Crystal	Symmetry	Case	Theory	Strain energy [meV atom⁻¹]	Average in-plane normal stress (+ tensile, − compressive) [GPa]
hexagonal WS2	P6_3/mmc	-1.5% biaxial strain in the (0001) plane	PET-OMAD-S+D3(BJ) (machine-learned potential)	7.810	-5.215